Calculated properties

GGA-PBEsol run on Ge3SiO8 [P2/m] finished: bulk modulus = 245 GPa
PET-OMAD-S (machine-learned potential) run on Ca4MgSe5 [R-3m] finished: lowest optical phonon at the zone centre (negative if imaginary) = 57.86 cm⁻¹, mean lattice thermal conductivity at 300 K = 6.642 W/(m K), lattice thermal conductivity across the c axis at 300 K = 6.417 W/(m K), lattice thermal conductivity along the c axis at 300 K = 7.092 W/(m K), mean lattice thermal conductivity at 300 K with a single isotope of each element = 6.938 W/(m K)
revTPSS run on W2MoNi [P4/mmm] finished: volume = 14.2 Å³ per atom
rev-vdW-DF2 run on Sr2ZnAl [R3m] finished: volume = 34.8 Å³ per atom
r²SCAN+D3(BJ) run on KLiZnSe2 [I-4m2], at the lattice parameters of KLiZnS2 finished: calculated band gap = 2.82 eV
PET-OMat-S+D3(BJ) (machine-learned potential) run on ScInSb2Se6 [Pm] finished: energy of formation = -0.69 eV per atom
MS0 run on Ca2BiTaO6 [R-3] finished: calculated band gap = 2.54 eV
GGA-PBEsol run on TaRh [P21/m] finished: volume = 15.5 Å³ per atom
HSE run on HfSb2 [I4/mcm] finished: bulk modulus = 99 GPa
evGW0@PBEsol run on LiNCO [Cmcm] finished: calculated smallest direct gap = 8.284 eV
vdW-DF3-opt2 run on B2 RuAl, (110) in-plane biaxial strain of +0.75% finished: density of states within about 0.2 eV of the Fermi level = 0.808 states/eV per atom, mean Fermi velocity = 5.478 10⁵ m/s, energy relative to the unstrained cell = 1.879 meV/atom, mean in-plane stress, positive in tension = 2.953 GPa
Stillinger-Weber (force field) run on ZnSe [R3m], +1% biaxial strain in the (0001) plane finished: lowest optical phonon at the zone centre (negative if imaginary) = 51.06 cm⁻¹